HSE12 run on 3R-silver indium oxide, Bi_Ag center, 1 in 7 (remark: doubtful: differences from other cells or methods may come from unequal k-meshes, smearings or other settings) finished: max. atomic spin moment ms = 0.302 μ_B
r2SCAN+D3(BJ)-ATM run on CuO2F2 in No. 12 finished: max. atomic spin moment ms = 0.777 μ_B